Calculated properties

## trigonal Ag1 Ir1 O6 V1 in P-31c
r2SCAN results
net moment: 0.00 μB/atom

## cubic Pt3 Pu1 in Pm-3m
r2SCAN results
interband ε2 (0.5 eV): 10
interband ε2 (0.75 eV): 5.4
interband ε2 (1 eV): 4.5
interband ε2 (1.25 eV): 4.9
interband ε2 (1.5 eV): 8.2
interband ε2 (2 eV): 27

## CaPt2Si2 in P4/nmm
r2SCAN results
nearest neighbours (Pt–Si): 2.41 Å
nearest neighbours (Ca–Pt): 3.18 Å

## Cs2PbV2O7 in R-3m
r²SCAN + SOC results
valence spin splitting: 0.00 meV
valence spin splitting coefficient α: 0.00 eV Å
conduction spin splitting: 0.00 meV
conduction spin splitting coefficient α: 0.00 eV Å

## orthorhombic Cr1 Nb1 O4 in Pbcn
r²SCAN+U results
energy of formation: -2.75 eV/atom

## Ba2NiOsO6 in P-3m1
r²SCAN+U results
colour CIELAB (L*): 54
colour CIELAB (a*): 0.00
colour CIELAB (b*): -7
colour CIELAB (C*): 7

## tetragonal Eu1 Os1 Rh1 Si2 in I-4m2
r2SCAN results
volume: 17.3 Å³/atom

## orthorhombic Al1 Rh6 Zn5 in Cmmm
r2SCAN results
resistivity times mean free path along worst axis: 9.81 ×10⁻¹⁶ Ω m²

## orthorhombic F7 O4 Y5 in Aea2
r²SCAN shifted to the HSE06 gap results
refractive index at long wavelengths: 1.72
electronic permittivity: 2.96
refractive index at 589 nm: 1.74
birefringence at long wavelengths: 0.033
birefringence at 589 nm: 0.035
Abbe number: 63

## CsInCl2F2 in P4/mmm
r²SCAN + SOC results
valence spin splitting: 0.00 meV
valence spin splitting coefficient α: 0.00 eV Å
conduction spin splitting: 0.00 meV
conduction spin splitting coefficient α: 0.00 eV Å

## monoclinic Co1 O7 P2 Sr1 in P21/c
r²SCAN+U results
electrons per atom (filled shells, Co 3d): 7.2
band centre from the valence band top (filled shells, Co 3d): -2.37 eV
electrons per atom (filled shells, P 3p): 1.1
band centre from the valence band top (filled shells, P 3p): -5.75 eV
electrons per atom (filled shells, O 2p): 5.1
band centre from the valence band top (filled shells, O 2p): -3.37 eV

## monoclinic Ac1 Cs3 Pu2 S6 in C2/m
HSE06 results
theoretical band gap: 2.81 eV